| Compound | Space group | measured | Method | Result |
|---|---|---|---|---|
| tetragonal RuAuZn2 | P4/mmm | - | r2SCAN | product of resistivity and electron mean free path along the least favourable axis 13.5 ×10⁻¹⁶ Ω m²; transport spin polarization 7 % |
| monoclinic Ca2Cd2As3 | C2/m | - | r2SCAN shifted to the HSE06 gap | computed energy difference ΔE (absorption onset minus band gap) 0.18 eV; threshold energy for direct absorption of 10 per micrometer 1.92 eV; 589 nm absorption coefficient due to k-conserving transitions 16 per μm; ideal PCE at 0.5 μm absorber thickness (direct transitions only) 23.9 % |
| PbS | P63/mmc | PbS (Fm-3m): electron mass 0.16 m_e (300 K, n-type, 1-17e17 cm-3, apparent Faraday mass assuming spherical energy surfaces, Faraday rotation) | r2SCAN+rVV10 | effective mass of electrons 0.21 m0 |
| C14H10O8 | C2/c | - | HSE06 | computed Eg 2.0 eV |
| trigonal Cr5S6 | - | - | r2SCAN | λ at the reflectance dip 450 nm; reflectance at the local minimum of the reflection spectrum 27 % |
| orthorhombic Ca3Pt4As4 | Pmmm | - | r2SCAN | average Bader volume of Ca 13.4 Å^3; average Bader volume of Pt 23.9 Å^3; average Bader volume of As 21.1 Å^3 |
| rhombohedral HgGaSbTe | R3m | - | r2SCAN+rVV10 | real part of the relative permittivity at 633 nm 11; imaginary permittivity ε″ at 633 nm 14 |
| NbCrMnGa | F-43m | - | r2SCAN | CIELAB lightness 80; colour parameter a* -1; color parameter b* -2; C* (CIELAB color) 2 |
| monoclinic MnHCl4 | C2/c | - | HSE06 | computed Eg (direct) 1.69 eV |
| triclinic C10H18Cl2CoN6 | P-1 | - | r2SCAN+rVV10 | VB1–VB2 splitting in the spin channel of the VBM 0.09 eV |
| monoclinic Y3AuIn3 | C2/m | - | r2SCAN | volume per atom 26 Å^3/atom |
| tetragonal RuIrPdPt | P4mm | - | r2SCAN | volume per atom 14 Å^3/atom |
| monoclinic La2NiIrO6 | P2_1/c | - | r2SCAN+U shifted to the HSE06 gap | b-axis refractive index at 589 nm 1.74; refractive index along the c axis at 589 nm 1.88; RI (589 nm, ⊥ bc plane) 1.93 |
| tetragonal Sr2Zn5Sn3 | P4mm | - | r2SCAN | CIELAB lightness 80; colour parameter a* -2; color parameter b* 1; C* (CIELAB color) 2 |
| triclinic C22H22CuN8O4 | P-1 | - | r2SCAN+rVV10 | mean-field ordering temperature 0.23 K; Curie-Weiss temperature θCW 0.23 K |
| Rb2KInH6 | Fm-3m | - | r2SCAN | energy separation between the two highest valence bands 0.00 eV |
| tetragonal YNiIrSi2 | I-4m2 | - | r2SCAN | computed band gap with SOC 0.00 eV |
| monoclinic Ba2ScPaS6 | P2_1/c | - | r2SCAN+rVV10 | shortest Sc–S bond length 2.56 Å; shortest Pa–S bond length 2.61 Å; shortest Ba–S bond length 3.17 Å |
| orthorhombic Ba3Zn9In2 | Immm | - | r2SCAN | λ at the reflectance dip 670 nm; reflectance at the local minimum of the reflection spectrum 61 % |
| orthorhombic NbIrZn2 | Pmmn | - | r2SCAN | interband ε2 averaged over 800–2500 nm 25 |
| orthorhombic Sc5Zr5Sb6 | Amm2 | - | r2SCAN | ⟨q_Bader⟩(Sc) 1.37 e; ⟨q_Bader⟩(Zr) 0.94 e; ⟨q_Bader⟩(Sb) -1.92 e |
| orthorhombic Ba2GeS3F2 | Pnma | - | r2SCAN | volume per atom 23 Å^3/atom |
| Sr2Ir4Sn3Sb | P-4m2 | - | r2SCAN | shortest Ir–Sb bond length 2.64 Å; shortest Ir–Sn bond length 2.64 Å; shortest Sr–Sn bond length 3.45 Å |
| tetragonal Ca2Ag4InSn3 | P-4m2 | - | r2SCAN | average Bader volume of Ca 16.0 Å^3; average Bader volume of Ag 24.7 Å^3; average Bader volume of In 24.4 Å^3; average Bader volume of Sn 28.6 Å^3 |